Cs₆OTe₂ [#164]; PBEsol+D4 (remark: without LO-TO splitting); highest phonon wavenumber at q = 0 (without LO–TO splitting): 224 cm⁻¹
InPS₃Se [#1], under uniaxial strain of +3% in the [001] direction; DFT (PBEsol) (remark: without LO-TO splitting); highest phonon wavenumber at q = 0 (without LO–TO splitting): 533 cm⁻¹
CrB-type BNb, +0.8% equibiaxial strain in (001); SevenNet-0 (machine-learned potential) (remark: without LO-TO splitting); highest phonon wavenumber at q = 0 (without LO–TO splitting): 576 cm⁻¹
TiSnS2Se2 [Pm], at 2 GPa; rVV10 (remark: without LO-TO splitting); highest phonon wavenumber at q = 0 (without LO–TO splitting): 317 cm⁻¹
CrCuTe₄ [#10], +1.5% equibiaxial strain in (100); MACE-MPA-0 (machine-learned potential) (remark: without LO-TO splitting); highest phonon wavenumber at q = 0 (without LO–TO splitting): 201 cm⁻¹
Si₂V [#180], with the lattice vectors of HfSi₂; DFT (r2SCAN) (remark: without LO-TO splitting); highest phonon wavenumber at q = 0 (without LO–TO splitting): 277 cm⁻¹
BaO₇Te₂Zn [#40]; hybrid DFT (HSE06) (remark: without LO-TO splitting); highest phonon wavenumber at q = 0 (without LO–TO splitting): 810 cm⁻¹
VRuCoSi3 [R3m]; DFT (r2SCAN) (remark: without LO-TO splitting); highest phonon wavenumber at q = 0 (without LO–TO splitting): 380 cm⁻¹
CMn₈N [#225]; DFT (PBEsol) (remark: doubtful; without LO-TO splitting); highest phonon wavenumber at q = 0 (without LO–TO splitting): 764 cm⁻¹
CSbZr₂ [#194]; SevenNet-l3i5 (machine-learned potential) (remark: without LO-TO splitting); highest phonon wavenumber at q = 0 (without LO–TO splitting): 508 cm⁻¹
KPtF6 [R-3]; DFT (PBEsol) (remark: without LO-TO splitting); highest phonon wavenumber at q = 0 (without LO–TO splitting): 618 cm⁻¹
GaNbO4 [C2/m]; hybrid DFT (HSE06) (remark: without LO-TO splitting); highest phonon wavenumber at q = 0 (without LO–TO splitting): 938 cm⁻¹